Within HSE06, CuGaGeS4 [I-4, no. 82] is found to have a calculated E_gap of 2.82 eV.
1T-SiTe2 was studied in r2SCAN+D4, where its magnetic moment equals 0.00 μB per atom.
Within evGW0 from r2SCAN, ZnIn2GeP4 [I-42m] is found to have an evGW0 direct band gap of 1.85 eV.
Within AMSET without the carriers' screening of phonons (r2SCAN's bands fitted to HSE06's, with spin-orbit coupling), RbAgHfTe3 [P2_1/m, no. 11] is found to have an AMSET-calculated electron mobility μe at 600 K of 11 cm² V⁻¹ s⁻¹, an AMSET-calculated power factor (PF) at 600 K, maximised over electron concentration of 4.8 μW/(cm K²), a S (AMSET, ne = 10¹⁹ cm⁻³, T = 600 K) of -371 μV/K, a peak dimensionless figure of merit for electron carriers at 600 K with an assumed phonon thermal conductivity κph of 0.25, an electron mobility μe at 600 K along the second-highest-mobility axis (AMSET) of 6 cm² V⁻¹ s⁻¹ and a Fröhlich scattering rate for electrons in the pristine material at 600 K of 247.9 per ps.
Within G0W0 from r2SCAN (with r2SCAN's spin-orbit coupling added), Sr4Bi2O [I4mm, no. 107] is found to have a calculated Eg^dir (G0W0+SOC) of 1.51 eV and a calculated minimum direct gap minus fundamental gap from G0W0 with spin-orbit coupling of 0.07 eV.
In2V2O7 [I4_1md, no. 109] was studied in r2SCAN+U, where its volume equals 10.9 A^3/atom.
Experimentally, Al2O3 (R-3c) has a band gap of 9.0 eV (sapphire, 300 K). alpha-Al2O3 was studied in DD-RSH-CAM, where its calculated E_gap equals 10.06 eV.
Within r2SCAN, IrV3O9 [C2/c, no. 15] is found to have a density ρ of 4.07 g/cm^3, an energy relative to competing phases of 4 meV/atom and a cohesive energy per atom of 5.76 eV/atom.